Simulation summary

r²SCAN gives Zr₄TaNb₄V₃N₄ [I4mm, #107] a theoretical density of 8.049 g/cc, a nearest-neighbor distance averaged over all atoms of 2.266 Å, a unit cell dimension a of 4.635 Å, a lattice parameter c of 21.63 Å, a ⟨d_NN⟩ for Ta of 2.743 Å and a ⟨d_NN⟩ for V of 2.234 Å.
HSE06 gives PbHgSeS [Pm] a theoretical density of 7.557 g/cc, a nearest-neighbor distance averaged over all atoms of 2.655 Å, a mean bond length at the S site for 3-fold coordination of 2.660 Å and a mean bond length at the Se site for 3-fold coordination of 2.757 Å.
r²SCAN predicts that NiAg₇Al₈ [Pm3̄m, #221] has a theoretical density of 6.834 g/cc, a nearest-neighbor distance averaged over all atoms of 2.668 Å, a unit cell dimension a of 6.301 Å, a mean bond length at the Ni site for 8-fold coordination of 2.606 Å and a mean bond length at the Ag site for 8-fold coordination of 2.748 Å.
r²SCAN gives Ag₃Au₅Sn [Imm2, #44] a theoretical density of 14.57 g/cc, a nearest-neighbor distance averaged over all atoms of 2.886 Å, a mean bond length at the Ag site for 12-fold coordination of 2.932 Å and a mean bond length at the Au site for 12-fold coordination of 2.951 Å.
r²SCAN predicts that ordered MoAs₀.₇₅P₀.₂₅ [Pm, #6] has a theoretical density of 8.384 g/cc, a nearest-neighbor distance averaged over all atoms of 2.508 Å, a unit cell dimension a of 5.955 Å, a lattice constant b of 3.348 Å, a lattice parameter c of 6.354 Å and a conventional unit cell angle β of 90.22 deg.
r²SCAN predicts that Zr2Ag2Si3Ge [P-4m2] has a theoretical density of 6.667 g/cc, a nearest-neighbor distance averaged over all atoms of 2.710 Å, a mean bond length at the Ge site for 8-fold coordination of 2.780 Å and a mean bond length at the Si site for 8-fold coordination of 2.750 Å.
r2SCAN+rVV10 gives ordered WSe₀.₂₅S₀.₅Te₁.₂₅ [Cm, #8] a theoretical density of 8.913 g/cc, a nearest-neighbor distance averaged over all atoms of 2.550 Å, a unit cell dimension a of 28.54 Å, a lattice constant b of 3.418 Å, a lattice parameter c of 5.906 Å and a conventional unit cell angle β of 101.2 deg.
GGA-PBEsol gives ordered BeZnTe₁.₅S₀.₅ [Cm, #8] a theoretical density of 5.122 g/cc, a nearest-neighbor distance averaged over all atoms of 2.360 Å, a unit cell dimension a of 13.36 Å, a lattice constant b of 4.010 Å, a lattice parameter c of 6.928 Å and a conventional unit cell angle β of 100.1 deg.
HSE06 gives ordered RbAlSe₁.₅S₀.₅ [Pm, #6] a theoretical density of 2.900 g/cc, a nearest-neighbor distance averaged over all atoms of 2.612 Å, a unit cell dimension a of 7.387 Å, a lattice constant b of 6.003 Å, a lattice parameter c of 7.334 Å and a conventional unit cell angle β of 119.6 deg.
GGA-PBEsol predicts that K₂V₂H₃FCl₄ [Fmmm, #69] has a theoretical density of 2.612 g/cc, a nearest-neighbor distance averaged over all atoms of 2.203 Å, a unit cell dimension a of 7.264 Å, a lattice constant b of 7.475 Å, a lattice parameter c of 16.10 Å and a mean bond length at the F site for 2-fold coordination of 1.898 Å.
r²SCAN gives Ba₄Sr₃MgSi₄ [Pm, #6] a theoretical density of 3.849 g/cc, a nearest-neighbor distance averaged over all atoms of 3.207 Å, a unit cell dimension a of 8.486 Å, a lattice constant b of 5.100 Å, a lattice parameter c of 9.464 Å and a conventional unit cell angle β of 91.66 deg.
HSE06 gives K₂TeI₃Br [Fmm2, #42] a theoretical density of 3.577 g/cc, a nearest-neighbor distance averaged over all atoms of 3.093 Å, a unit cell dimension a of 9.136 Å, a lattice constant b of 11.26 Å, a lattice parameter c of 12.03 Å and a ⟨d_NN⟩ for I of 2.949 Å.
r²SCAN predicts that ordered In₀.₅Ga₀.₁Al₀.₄P₀.₆Sb₀.₄ [Cm, #8] has a theoretical density of 4.462 g/cc, a nearest-neighbor distance averaged over all atoms of 2.525 Å, a unit cell dimension a of 34.69 Å, a lattice constant b of 4.222 Å, a lattice parameter c of 7.261 Å and a conventional unit cell angle β of 94.12 deg.
r²SCAN gives Co₂NiPd₁₁Sb₂ [I4/mmm, #139] a theoretical density of 10.97 g/cc, a nearest-neighbor distance averaged over all atoms of 2.694 Å, a unit cell dimension a of 5.599 Å, a lattice parameter c of 15.36 Å, a mean bond length at the Ni site for 12-fold coordination of 2.701 Å and a mean bond length at the Pd site for 12-fold coordination of 2.779 Å.
r²SCAN gives Cs₂KNa₃I₆ [Cm, #8] a theoretical density of 3.672 g/cc, a nearest-neighbor distance averaged over all atoms of 3.384 Å, a unit cell dimension a of 26.21 Å, a lattice constant b of 4.875 Å, a lattice parameter c of 8.490 Å and a conventional unit cell angle β of 108.8 deg.
HSE06 gives LiAg₃Cu₂P₂S₈ [C2, #5] a theoretical density of 4.064 g/cc, a nearest-neighbor distance averaged over all atoms of 2.203 Å, a unit cell dimension a of 7.890 Å, a lattice constant b of 10.07 Å, a lattice parameter c of 7.979 Å and a conventional unit cell angle β of 90.32 deg.
r²SCAN gives Au₄Bi₄O₄SeS₃ [Imm2, #44] a theoretical density of 10.30 g/cc, a nearest-neighbor distance averaged over all atoms of 2.377 Å, a unit cell dimension a of 5.656 Å, a lattice constant b of 5.681 Å, a lattice parameter c of 18.69 Å and a mean bond length at the S site for 2-fold coordination of 2.391 Å.
r²SCAN gives La2Ni3Pd3Au [Cm] a theoretical density of 10.31 g/cc, a nearest-neighbor distance averaged over all atoms of 2.701 Å, a unit cell dimension a of 9.065 Å, a lattice constant b of 5.150 Å, a lattice parameter c of 8.027 Å and a conventional unit cell angle β of 123.5 deg.
GGA-PBEsol predicts that K₄Ag₂SbBi [Amm2, #38] has a theoretical density of 4.302 g/cc, a nearest-neighbor distance averaged over all atoms of 3.138 Å, a unit cell dimension a of 6.237 Å, a lattice constant b of 10.52 Å, a lattice parameter c of 8.270 Å and a mean bond length at the K site for 15-fold coordination of 3.886 Å.
r²SCAN gives NiPt3Ag2Cu2Al8 [Fmm2] a theoretical density of 8.633 g/cc, a nearest-neighbor distance averaged over all atoms of 2.554 Å, a unit cell dimension a of 7.695 Å, a lattice constant b of 7.727 Å, a lattice parameter c of 15.56 Å and a mean bond length at the Pt site for 12-fold coordination of 2.707 Å.
r²SCAN predicts that ZrTi₂MoZn₂ [Cmmm, #65] has a theoretical density of 6.911 g/cc, a nearest-neighbor distance averaged over all atoms of 2.735 Å, a unit cell dimension a of 4.506 Å, a lattice constant b of 13.38 Å, a lattice parameter c of 3.297 Å and a mean bond length at the Ti site for 14-fold coordination of 2.965 Å.
r²SCAN predicts that ordered Ba₁.₅Sr₀.₅Ir₄CuSb₃ [Fmm2, #42] has a theoretical density of 11.08 g/cc, a nearest-neighbor distance averaged over all atoms of 2.776 Å, a unit cell dimension a of 8.849 Å, a lattice constant b of 8.897 Å, a lattice parameter c of 22.05 Å and a mean bond length at the Sr site for 16-fold coordination of 3.448 Å.
r²SCAN gives MgYZn₂In [F222, #22] a theoretical density of 5.710 g/cc, a nearest-neighbor distance averaged over all atoms of 2.661 Å, a unit cell dimension a of 6.019 Å, a lattice constant b of 11.43 Å, a lattice parameter c of 18.21 Å and a mean bond length at the Y site for 16-fold coordination of 3.405 Å.
When In2O3 (phase not stated) is measured, the density is 7.179 g/cm³ (cubic). r²SCAN predicts that diindium trioxide (In₂O₃) [C2/m, #12] has a theoretical density of 7.486 g/cc, a nearest-neighbor distance averaged over all atoms of 2.139 Å, a unit cell dimension a of 13.70 Å, a lattice constant b of 3.310 Å, a lattice parameter c of 8.315 Å and a conventional unit cell angle β of 101.5 deg.
r²SCAN gives Y₅LuRu₄Ni₂ [I4/mmm, #139] a theoretical density of 8.239 g/cc, a nearest-neighbor distance averaged over all atoms of 2.904 Å, a unit cell dimension a of 4.796 Å, a lattice parameter c of 19.99 Å, a mean bond length at the Y site for 8-fold coordination of 2.917 Å and a mean bond length at the Lu site for 8-fold coordination of 2.938 Å.
r²SCAN predicts that Nb₃Hf₂VGeSi₂ [Amm2, #38] has a theoretical density of 8.912 g/cc, a nearest-neighbor distance averaged over all atoms of 2.585 Å, a unit cell dimension a of 3.514 Å, a lattice constant b of 12.27 Å, a lattice parameter c of 7.045 Å and a mean bond length at the Hf site for 12-fold coordination of 2.959 Å.
r²SCAN gives OsRu₈As₆ [R3̄, #148] a theoretical density of 10.49 g/cc, a nearest-neighbor distance averaged over all atoms of 2.421 Å, a unit cell dimension a of 6.866 Å, a lattice parameter c of 16.85 Å, a mean bond length at the Ru site for 4-fold coordination of 2.450 Å and a mean bond length at the Os site for 4-fold coordination of 2.613 Å.
GGA-PBEsol gives BeZnCuGaSe₄ [I4̄, #82] a theoretical density of 5.287 g/cc, a nearest-neighbor distance averaged over all atoms of 2.308 Å, a unit cell dimension a of 5.499 Å, a lattice parameter c of 10.88 Å, a mean bond length at the Be site for 4-fold coordination of 2.242 Å and a mean bond length at the Zn site for 4-fold coordination of 2.446 Å.
r²SCAN gives CaLa₃InSnGe₄ [Pm, #6] a theoretical density of 6.242 g/cc, a nearest-neighbor distance averaged over all atoms of 2.866 Å, a unit cell dimension a of 7.626 Å, a lattice constant b of 4.447 Å, a lattice parameter c of 7.696 Å and a conventional unit cell angle β of 91.49 deg.
r²SCAN gives VMoB₂ [Pmc2₁, #26] a theoretical density of 7.229 g/cc, a nearest-neighbor distance averaged over all atoms of 2.042 Å, a unit cell dimension a of 3.034 Å, a lattice constant b of 4.418 Å, a lattice parameter c of 5.775 Å and a mean bond length at the V site for 7-fold coordination of 2.290 Å.
r²SCAN predicts that ordered Ba₀.₅Sr₁.₅LaO₃ [C2, #5] has a theoretical density of 6.051 g/cc, a nearest-neighbor distance averaged over all atoms of 2.519 Å, a unit cell dimension a of 6.383 Å, a lattice constant b of 11.07 Å, a lattice parameter c of 6.373 Å and a conventional unit cell angle β of 109.4 deg.
r²SCAN gives In₅GaN₃PAs₂ [Cm, #8] a theoretical density of 5.923 g/cc, a nearest-neighbor distance averaged over all atoms of 2.209 Å, a unit cell dimension a of 6.650 Å, a lattice constant b of 11.53 Å, a lattice parameter c of 6.339 Å and a conventional unit cell angle β of 90.20 deg.